Experiment gives BN (P63/mmc) a band gap of 6.4 eV (hexagonal, approximate). With r²SCAN, we obtain for BN [P6₃/mmc, no. 194] a calculated band gap of 4.86 eV.
Calculations on BiMgO₃ [R3, no. 146] with HSE06 with spin-orbit coupling yield a calculated band gap of 1.98 eV.
With r²SCAN, we obtain for SmWO3N [P-1] (remark: 4f levels left out) a calculated band gap of 3.05 eV.
Calculations on BiAsO₃ [Pnn2, no. 34] with DD-RSH-CAM with spin-orbit coupling yield a calculated band gap of 4.35 eV.